When IrRhCoNi [R3m] is calculated with HSE06 (remark: doubtful: it includes the strain energy of another functional's geometry), the formation energy from the elements is 0.01 eV per atom.